First-principles data

fourth transition state in the aqueous cleavage of the Si-Si bond of SiF3-Si(SiH3)(GeH3)2 (a cluster model of SiGe) by OH⁻, 3 further explicit waters, etchant at 1 mol/L, associative path; at this point: H transfer
functional: ωB97M-V/SMD//B3LYP-D4
IAO atomic charge at the Si centre: 2.05 e
IAO-derived partial atomic charge on the Si being displaced: -0.30 e

wurtzite AlN(0001) capacitor with shorted MoSi₂(110) electrodes, 8 cation planes thick, tetragonal MoSi2 strained to fit the film, abrupt single-domain model, polarized from bottom to top, with one N vacancy in the outermost layer at the top interface, one per 75 Å², neutral cell, planes counted from the interface that the polarization points away from
functional: r2SCAN+rVV10
remark: not checked against measurements; an electrode reconstructed
DOS at the Fermi level in cation layer 1: 0.0044 per eV per cation
DOS at the Fermi level in cation layer 2: 0.00035 per eV per cation
DOS at the Fermi level in cation layer 3: 4.9e-05 per eV per cation
DOS at the Fermi level in cation layer 4: 3e-05 per eV per cation
DOS at the Fermi level in cation layer 5: 0.00015 per eV per cation
DOS at the Fermi level in cation layer 6: 0.0016 per eV per cation

hydroxylated monoclinic HfO₂ (1̄11) facet with 2.3 terminal OH and 2.3 μ-OH groups per nm², C atom (in C6H14O3V; bonded to H, O and 2 C; one of 2 alike) of the adsorbed product of the step O-H* + VO(OiPr)3 → O-VO(OiPr)2* + iPrOH, areal coverage of 0.76 per square nanometer
functional: PBEsol ΔSCF on r2SCAN+rVV10 geometries
remark: its lab check passed, but had no case like this; the product may have lower forms
binding energy E_b of the carbon 1s level with respect to the vacuum level of the surface without adsorbates (calibrated to one measured line): 291.19 eV

non-crystalline Ga-Zn oxide of metal composition Ga:Zn = 1:2, Zn atom (bonded to 4 O; 2.98 Å from the defect) at interstitial H (charge +1; as a hydroxyl; nearest metals Zn at 2.3 Å, Zn at 2.4 Å, Ga at 2.5 Å, Zn at 2.8 Å and Zn at 3.0 Å)
functional: r2SCAN
remark: not checked against measurements; a learned potential made the glass; without the cell's charged background, about 0.2 eV higher per unit of positive charge; with the core hole its sign may differ
Zn 1s BE shift (initial state only) vs. mean Zn BE of the defect-free film: -0.26 eV
Zn 1s BE shift (initial state only, same atom, defective minus pristine): -0.07 eV

α-cristobalite SiO₂(101) surface with 4.9 single silanol groups/nm², reaction O-Si(SiCl3)Cl2* + H2O + NH3 → O-Si(SiCl3)Cl(OH)* + NH3·HCl (co-reactant's ligand exchange; following O-H* + Si2Cl6 → O-Si(SiCl3)Cl2* + HCl; the grafted Si is bonded to one O of the surface; SiCl3 = trichlorosilyl), simulation cell of area 1.63 nm²
functional: HSE06-D3(BJ)//r2SCAN+rVV10 with a CCSD(T) cluster correction
remark: r2SCAN+rVV10 missed its lab check on barriers
activation energy from the adsorbed state: 0.26 eV
E(TS) − E(separated reactants): -0.94 eV
reverse barrier from the adsorbed products: 1.16 eV

near-interface Ga dangling bond backed by three N, SiO₂ on the polar faces of GaN, 0.7 Å into the GaN from interface 1, the Ga face, (0001), of GaN against SiO2, total charge 0, reaction: among the atoms of Ga-F + H2O, a step that breaks Ga-F, Ga-O and Ga-O and forms Ga-O, Ga-O and Ga-F
functional: r2SCAN
remark: one path at one site in one model; a more direct path may be much lower; not checked against measurements
energy barrier from the initial state to the transition state: 0.20 eV
activation energy for the reverse reaction, E_a,r: 1.66 eV

HfZrO4 (Pc), C on O's site next to La on Hf's site, an ordered alloy, in its lowest form at each charge
functional: DD-r2SCAN
remark: not checked against measurements
lowest principal elastic dipole moment at charge -1 and E_F = E_v (positive sign: defect expands the lattice): 16.4 eV
middle principal elastic dipole moment at charge -1, Fermi level at VBM (sign convention: positive expands the crystal): 21.3 eV
largest principal value of the elastic dipole tensor in charge state -1 with the Fermi level at the VBM (positive for lattice expansion): 34.8 eV

gas-phase reaction Ru(C2H5)Cp(CO)2 + HOSiH2OSiH2OH → Ru(OSiH2OSiH2OH)Cp(CO)2 + C2H6, path: proton relay through the neighboring OH; second reactant: a molecular model of a pair of neighbouring silanols; surface modeled: silica
functional: PBE0-D3(BJ)//ωB97X-D3(BJ)
remark: not checked against measurements; DFT didn't confirm the whole path; the direct proton transfer may be lower
relative enthalpy ΔH of the singlet TS in step 1 of 2 at 298 K (separated reactants as zero): 111.8 kJ/mol

m-zirconium dioxide, Zn_Zr, N↑ − N↓ equivalent to 1 μB at q = -1 and 0 μB at q = -2
functional: HISS
remark: one charge is never the lowest (negative U); such values missed their lab check
0 K emission peak width (FWHM) for capture of a CBM electron by the -1 charge state: 0.59 eV

surface reaction CH₂OH* → CH₂* + OH* over Al-terminated D0_23-ZrAl₃(110)
functional: harmonic transition-state theory on r2SCAN+rVV10//rev-vdW-DF2
remark: the same calculation in rev-vdW-DF2 missed its lab check on barriers
log₁₀ of the forward rate constant k_f (s⁻¹) at 200 °C: 5.3
log₁₀ of the forward rate constant k_f (s⁻¹) at 300 °C: 6.8
log₁₀ of the forward rate constant k_f (s⁻¹) at 400 °C: 7.8
log10 of the reverse rate constant in s⁻¹ at 300 °C, per site at unit coverages: -10.8

reaction Co(acac)2* → Co(CH3C(O)CHC(CH2)O)(acac)* + H* on Al/Co-terminated CoAl(110), acac: acetylacetonate
functional: harmonic transition-state theory on RPBE//rev-vdW-DF2
remark: the program warned about an electronic state
log10 of the reverse rate constant in s⁻¹ at 300 °C, per site at unit coverages: 0.4
log10 of the reactive sticking probability at 300 °C: -15.9

a-In–Ga–Zn–O with cation ratio In:Ga:Zn = 1:4:1, O atom (neighbours Ga at 1.86 Å (which has 4 O), Ga at 1.94 Å (5 O), Zn at 2.05 Å (4 O), Zn at 2.17 Å (4 O); 2.48 Å from the defect) at an O vacancy holding one H (charge -1; as H on metal; the missing O was bonded to 3 Ga and 1 Zn; nearest metals Ga at 1.5 Å, Ga at 1.8 Å, Zn at 2.2 Å, Ga at 2.4 Å and Zn at 3.4 Å)
functional: HSE06 ΔSCF on r2SCAN geometries
remark: not checked against measurements; a learned potential made the glass; it may ionize in a larger cell; metals trap two of the electrons, and in HSE06 such forms are almost never as stable as charge +1; without the cell's charged background, about 0.2 eV higher per unit of positive charge
O 1s core-level shift (CLS) from the mean O binding energy in the pristine film: -0.16 eV

AlCl₃ + CH₃C(O)OH → Al(CH₃C(O)O)Cl₂ + HCl (protonolysis, gas phase)
functional: transition-state theory with Eckart tunneling on PBE0-D3(BJ)//ωB97X-D3(BJ)
remark: the same calculation in ωB97M-V missed its lab check on rates; overstated, as the saddle lies below the reactants
log10 k_HPL at 100 °C (k in cm³/molecule/s): -10.1
log10 k_HPL at 200 °C (k in cm³/molecule/s): -10.9
log10 k_HPL at 300 °C (k in cm³/molecule/s): -11.4
log10 k_HPL at 400 °C (k in cm³/molecule/s): -11.7

RuTi (Pm3̄m), Li_Ru, element-rich limits at μ_i = μ_i(pure element) or where a vacancy formation energy reaches zero, other compounds neglected
functional: optB86b-vdW on r2SCAN geometries
remark: not checked against measurements
heat of solution of bulk lithium at the Ru-rich limit: 1.88 eV
heat of solution of bulk lithium at the Ti-rich limit: 0.35 eV

GaN(101̄0) fully covered with Ga-OH and N-H groups (one OH per top Ga, one H per top N), Cl atom (bonded to Ga of the surface; accepting an H bond from O) of reacted SiMe3Cl (split into C3H10OSi (with OH from the slab, with no bond to the surface) and Cl (on Ga)), areal coverage of 1.01 per square nanometer
functional: HSE06 ΔSCF on r2SCAN+rVV10 geometries
remark: not checked against measurements; other products may be lower
Cl 2p3/2 binding energy shift relative to Cl bonded to Si in gas-phase trimethylchlorosilane: -1.36 eV

an extra Zn atom in amorphous W4N, relaxed from the largest voids, mean over sites
functional: r2SCAN
remark: not checked against measurements; a learned potential made the glass
solution energy with respect to elemental bulk Zn: 0.85 eV